Computed values

| compound | symmetry | case | theory | result |
|---|---|---|---|---|
| GaLaH6 | R-3 | temperature: 300, bands: hse06, carriers: holes, doping: 19 | strained cells' levels (r²SCAN, without spin-orbit coupling) | deformation potential constant for holes 0.9 eV |
| NaAsTe2 | R-3m | temperature: 600, carriers: holes, doping: 19 | r2SCAN meta-GGA | deformation potential constant for holes 2.3 eV; ion-clamped dielectric constant passed to AMSET 16.9 |
| La2InAlH12 | R-3 | temperature: 300, bands: hse06, carriers: holes, doping: 19 | strained cells' levels (r²SCAN, without spin-orbit coupling) | deformation potential constant for holes 1.2 eV |
| MoSeS | P-3m1 | temperature: 300, bands: hse06, carriers: holes, doping: 19 | strained cells' levels (r²SCAN, without spin-orbit coupling) | deformation potential constant for holes 4.1 eV |
| Sb2Te3 | P-3m1 | temperature: 600, carriers: holes, doping: 19 | r2SCAN meta-GGA | deformation potential constant for holes 5.1 eV; ion-clamped dielectric constant passed to AMSET 26.4; total (electronic + ionic) dielectric constant passed to AMSET 108.3; effective polar phonon energy 18 meV; longitudinal elastic constant supplied to AMSET 38 GPa |
| Cu3CsO2 | P-3m1 | temperature: 300, bands: hse06, carriers: holes, doping: 19 | strained cells' levels (r²SCAN, without spin-orbit coupling) | deformation potential constant for holes 1.3 eV |
| Be4ZnS5 | Cm | temperature: 300, bands: hse06, carriers: holes, doping: 19 | strained cells' levels (r²SCAN, without spin-orbit coupling) | deformation potential constant for holes 3.3 eV |
| MgLi2H4 | Fd-3m | temperature: 600, bands: hse06, carriers: holes, doping: 21 | strained cells' levels (r²SCAN, without spin-orbit coupling) | deformation potential constant for holes 2.5 eV |
| BeO | F-43m | temperature: 300, bands: hse06, carriers: holes, doping: 19 | strained cells' levels (r²SCAN, without spin-orbit coupling) | deformation potential constant for holes 1.7 eV |
| Al2ZnAs4 | Pna2_1 | temperature: 300, bands: hse06, carriers: holes, doping: 19 | strained cells' levels (r²SCAN, without spin-orbit coupling) | deformation potential constant for holes 1.4 eV |
| Na3Sc7S12 | C2/m | temperature: 300, bands: hse06, carriers: holes, doping: 19 | strained cells' levels (r²SCAN, without spin-orbit coupling) | deformation potential constant for holes 2.4 eV |
| Cu3LiO2 | R-3m | temperature: 300, bands: hse06, carriers: holes, doping: 19 | strained cells' levels (r²SCAN, without spin-orbit coupling) | deformation potential constant for holes 1.5 eV |